{"formula": "AgTlSnF6", "sg": "P312", "case": "neutral Ar interstitial, 27-atom cell", "xc": "r2SCAN", "calculated widest gap near the Fermi level [eV]": 3.152, "calculated gap between filled and empty levels [eV]": 3.152}
{"formula": "In4Al3P6As", "sg": "P1", "case": "neutral As-on-P antisite (site 3 of 6), 28-atom cell", "xc": "r2SCAN", "calculated widest gap near the Fermi level [eV]": 1.621, "calculated gap between filled and empty levels [eV]": 1.621}
{"formula": "MgCd5S2Se4", "sg": "R3, #146", "xc": "HSE06", "calculated widest gap near the Fermi level [eV]": 2.043, "calculated gap between filled and empty levels [eV]": 2.043}
{"formula": "ordered Cd0.6Zn0.4S", "sg": "C2, #5", "case": "substitutional P on the S site (P_S) (site 2 of 3), 20% P doping", "xc": "r2SCAN+D4", "calculated widest gap near the Fermi level [eV]": 1.807, "calculated gap between filled and empty levels [eV]": 0.000}
{"formula": "Sr3In2As4", "sg": "C2/m, #12", "case": "neutral In-site vacancy (V_In), 27-atom simulation cell", "xc": "HSE06", "calculated widest gap near the Fermi level [eV]": 1.032, "calculated gap between filled and empty levels [eV]": 0.000}
{"formula": "Rb2NbSeCl5", "sg": "I4mm, #107", "xc": "HSE06", "calculated widest gap near the Fermi level [eV]": 2.572, "calculated gap between filled and empty levels [eV]": 2.572}
{"formula": "YSc4In3N8", "sg": "P2/m, #10", "case": "neutral In-site vacancy (V_In) (site 2 of 2), 32-atom simulation cell", "xc": "HSE06", "calculated widest gap near the Fermi level [eV]": 1.360, "calculated gap between filled and empty levels [eV]": 0.000, "largest spin moment on one atom [μB]": 0.467}
{"formula": "tetracalcium trialuminate (Ca4Al6O13)", "sg": "I-43m, #217", "xc": "B3LYP", "calculated widest gap near the Fermi level [eV]": 5.842, "calculated gap between filled and empty levels [eV]": 5.842}